{"formula": "the gas-phase dissociative ionization e⁻ + AlMe(AsH3) → Al(AsH3) + CH3⁺ + 2 e⁻", "xc": "PBE0-D3(BJ)//ωB97X-D3(BJ)", "remark": "not checked against measurements", "reaction threshold energy from thermochemistry at 0 K [eV]": 12.73}
{"formula": "the gas-phase dissociative ionization e⁻ + CH3Cl → CH3 + Cl⁺ + 2 e⁻", "xc": "B2GP-PLYP-D3(BJ)//ωB97X-D3(BJ)", "remark": "this method's mean absolute error is over its lab check's limit", "reaction threshold energy from thermochemistry at 0 K [eV]": 16.32}
{"formula": "gas-phase electron-impact dissociative ionization H2NO + e⁻ → O⁺ + NH2 + 2e⁻", "xc": "r²SCAN-D4//ωB97X-D3(BJ)", "remark": "not checked against measurements", "reaction threshold energy from thermochemistry at 0 K [eV]": 17.61}
{"formula": "the gas-phase dissociative electron attachment e⁻ + HfCl3Br → HfCl2Br + Cl⁻", "xc": "ωB97M-V//ωB97X-D3(BJ)", "remark": "not checked against measurements", "reaction threshold energy from thermochemistry at 0 K [eV]": 1.63}
{"formula": "the gas-phase dissociative ionization e⁻ + SnMeEt → SnEt⁺ + CH3 + 2 e⁻", "xc": "B2GP-PLYP-D3(BJ)//ωB97X-D3(BJ)", "remark": "not checked against measurements", "reaction threshold energy from thermochemistry at 0 K [eV]": 8.97}
{"formula": "gas-phase electron-impact dissociative ionization TeS2 + e⁻ → S⁺ + TeS + 2e⁻", "xc": "ωB97M-V//ωB97X-D3(BJ)", "remark": "not checked against measurements", "reaction threshold energy from thermochemistry at 0 K [eV]": 12.82}
{"formula": "gas-phase negative ion formation via e⁻ + SiF3Br → SiF3 + Br⁻", "xc": "B2GP-PLYP-D3(BJ)//ωB97X-D3(BJ)", "remark": "not checked against measurements", "reaction threshold energy from thermochemistry at 0 K [eV]": 0.94}
{"formula": "gas-phase dissociative ionization e⁻ + AlMeCl → AlCl + CH3⁺ + 2 e⁻", "xc": "r²SCAN-D4//ωB97X-D3(BJ)", "remark": "not checked against measurements", "reaction threshold energy from thermochemistry at 0 K [eV]": 11.75}
{"formula": "capture of a free electron by vapor-phase TaO(NH2)2 with dissociation to TaO(NH2)⁻ + NH2", "xc": "CCSD(T)//ωB97X-D3(BJ)", "remark": "not checked against measurements", "reaction threshold energy from thermochemistry at 0 K [eV]": 3.49}
{"formula": "the gas-phase ion-pair formation e⁻ + Mo(EtCp)(CO)2(NO) → Mo(CO)2(NO)⁺ + EtCp⁻ + e⁻", "xc": "B2GP-PLYP-D3(BJ)//ωB97X-D3(BJ)", "remark": "not checked against measurements", "reaction threshold energy from thermochemistry at 0 K [eV]": 10.39}
{"formula": "gas-phase electron-impact dissociative ionization NbF5(CO) + e⁻ → F⁺ + NbF4(CO) + 2e⁻", "xc": "B2GP-PLYP-D3(BJ)//ωB97X-D3(BJ)", "remark": "not checked against measurements", "reaction threshold energy from thermochemistry at 0 K [eV]": 22.65}
{"formula": "the gas-phase ion-pair formation e⁻ + ZrHCl2 → ZrHCl⁺ + Cl⁻ + e⁻", "xc": "r²SCAN-D4//ωB97X-D3(BJ)", "remark": "not checked against measurements", "reaction threshold energy from thermochemistry at 0 K [eV]": 8.85}
{"formula": "gas-phase dissociative electron attachment e⁻ + RuCpH(CO) → RuCpH⁻ + CO", "xc": "r²SCAN-D4//ωB97X-D3(BJ)", "remark": "not checked against measurements; a ground state's spin is unsure", "reaction threshold energy from thermochemistry at 0 K [eV]": 1.92}
{"formula": "the gas-phase dissociative ionization e⁻ + C3F6 → CF2CFCF2 + F⁺ + 2 e⁻", "case": "parent molecule: hexafluoropropene", "xc": "B2GP-PLYP-D3(BJ)//ωB97X-D3(BJ)", "remark": "this method's mean absolute error is over its lab check's limit", "reaction threshold energy from thermochemistry at 0 K [eV]": 22.37}
{"formula": "gas-phase dissociative ionization e⁻ + ZrCl3(SMe) → ZrCl3 + SMe⁺ + 2 e⁻", "xc": "B2GP-PLYP-D3(BJ)//ωB97X-D3(BJ)", "remark": "not checked against measurements", "reaction threshold energy from thermochemistry at 0 K [eV]": 12.81}
{"formula": "the gas-phase dissociative electron attachment e⁻ + ZrOCl → ZrO⁻ + Cl", "xc": "ωB97M-V//ωB97X-D3(BJ)", "remark": "not checked against measurements", "reaction threshold energy from thermochemistry at 0 K [eV]": 3.69}
{"formula": "dissociative electron attachment to gas-phase SiFBrI yielding SiFI⁻ + Br", "xc": "CCSD(T)//ωB97X-D3(BJ)", "remark": "not checked against measurements", "reaction threshold energy from thermochemistry at 0 K [eV]": 0.93}
{"formula": "dipolar dissociation (DD) channel e⁻ + SeHBr → H⁻ + [SeBr]⁺ + e⁻ (gas phase)", "xc": "PBE0-D3(BJ)//ωB97X-D3(BJ)", "remark": "not checked against measurements", "reaction threshold energy from thermochemistry at 0 K [eV]": 11.36}
{"formula": "gas-phase dissociative ionization e⁻ + CH2=NH → CH2⁺ + NH + 2 e⁻", "case": "parent molecule: methanimine", "xc": "r²SCAN-D4//ωB97X-D3(BJ)", "reaction threshold energy from thermochemistry at 0 K [eV]": 16.91}
{"formula": "gas-phase dissociative ionization e⁻ + Hdmpd → dmpd + H⁺ + 2 e⁻", "case": "parent molecule: 2,4-dimethyl-1,3-pentadiene, dmpd: 2,4-dimethylpentadienyl radical", "xc": "ωB97M-V//ωB97X-D3(BJ)", "reaction threshold energy from thermochemistry at 0 K [eV]": 17.02}
{"formula": "gas-phase reaction e + AsS → S⁺ + As + 2e", "xc": "PBE0-D3(BJ)//ωB97X-D3(BJ)", "remark": "not checked against measurements", "reaction threshold energy from thermochemistry at 0 K [eV]": 14.40}
{"formula": "gas-phase dissociative electron attachment e⁻ + Ru(allyl)(CO) → Ru(allyl)⁻ + CO", "xc": "r²SCAN-D4//ωB97X-D3(BJ)", "remark": "not checked against measurements; a ground state's spin is unsure; lacks the spin-orbit correction", "reaction threshold energy from thermochemistry at 0 K [eV]": 2.06}
{"formula": "gas-phase dissociative electron attachment e⁻ + GeMe(OMe) → Ge(OMe)⁻ + CH3", "xc": "r²SCAN-D4//ωB97X-D3(BJ)", "remark": "not checked against measurements", "reaction threshold energy from thermochemistry at 0 K [eV]": 1.78}
{"formula": "gas-phase dissociative electron attachment e⁻ + InMe(OH)2 → In(OH)2⁻ + CH3", "xc": "CCSD(T)//ωB97X-D3(BJ)", "remark": "not checked against measurements", "reaction threshold energy from thermochemistry at 0 K [eV]": 0.22}